compound & case & functional & remark & thermochemical threshold E$_{th}$(0 K) [eV] \\
\hline
gas-phase dissociative ionization e⁻ + MoEt → Mo + C2H5⁺ + 2 e⁻ & - & CCSD(T)//ωB97X-D3(BJ) & not checked against measurements & 9.95 \\
the gas-phase dissociative ionization e⁻ + Si(SiCl3)Cl → Si(SiCl3) + Cl⁺ + 2 e⁻ & - & ωB97M-V//ωB97X-D3(BJ) & not checked against measurements & 17.26 \\
gas-phase dissociative ionization e⁻ + GaH3(OMe2) → GaH3 + Me2O⁺ + 2 e⁻ & - & ωB97M-V//ωB97X-D3(BJ) & not checked against measurements & 10.37 \\
InF$_{3}$⁻ + CO⁺ ion-pair channel of gas-phase InF$_{3}$(CO) under electron impact & - & CCSD(T)//ωB97X-D3(BJ) & not checked against measurements & 12.04 \\
H⁻ formation from gaseous SiH$_{2}$ClI by electron-induced ion-pair dissociation, leaving SiHClI⁺ & - & PBE0-D3(BJ)//ωB97X-D3(BJ) & not checked against measurements & 10.64 \\
the gas-phase dissociative electron attachment e⁻ + In(NEtMe)3 → In(NEtMe)2 + NEtMe⁻ & - & B2GP-PLYP-D3(BJ)//ωB97X-D3(BJ) & not checked against measurements & 1.78 \\
gas-phase dissociative electron attachment e⁻ + NsBu2 → CH3CH2CHNCH(CH3)CH2CH3 + CH3⁻ & parent molecule: di-sec-butylaminyl radical & PBE0-D3(BJ)//ωB97X-D3(BJ) & not checked against measurements & 1.00 \\
Cl⁻ formation from gaseous BOCl by electron-induced ion-pair dissociation, leaving BO⁺ & - & ωB97M-V//ωB97X-D3(BJ) & not checked against measurements & 14.65 \\
the gas-phase dissociative electron attachment e⁻ + AsH2(OMe) → AsH2 + OCH3⁻ & - & PBE0-D3(BJ)//ωB97X-D3(BJ) & not checked against measurements & 1.28 \\
reaction Sb(OH)$_{3}$(g) + e⁻ → Sb(OH)$_{2}$⁺(g) + OH(g) + 2e⁻ & - & CCSD(T)//ωB97X-D3(BJ) & not checked against measurements & 11.29 \\
the gas-phase dissociative ionization e⁻ + CoCl(tmeda) → Co(tmeda)⁺ + Cl + 2 e⁻ & tmeda: tetramethylethylenediamine & ωB97M-V//ωB97X-D3(BJ) & not checked against measurements & 9.49 \\
the gas-phase dissociative electron attachment e⁻ + WHCl5 → WHCl4 + Cl⁻ & - & ωB97M-V//ωB97X-D3(BJ) & not checked against measurements & -1.53 \\
gas-phase ion-pair formation e⁻ + SeMe(NCO) → Se(NCO)⁻ + CH3⁺ + e⁻ & - & CCSD(T)//ωB97X-D3(BJ) & not checked against measurements & 9.78 \\
RuH$_{2}$(CO)$_{3}$⁻ + CO⁺ ion-pair channel of gas-phase RuH$_{2}$(CO)$_{4}$ under electron impact & - & ωB97M-V//ωB97X-D3(BJ) & not checked against measurements & 14.18 \\
the gas-phase dissociative electron attachment e⁻ + SbO → Sb + O⁻ & - & B2GP-PLYP-D3(BJ)//ωB97X-D3(BJ) & not checked against measurements & 2.88 \\
gas-phase dissociative ionization e⁻ + Hf(OMe)3 → Hf(OMe)2⁺ + OCH3 + 2 e⁻ & - & PBE0-D3(BJ)//ωB97X-D3(BJ) & not checked against measurements & 10.85 \\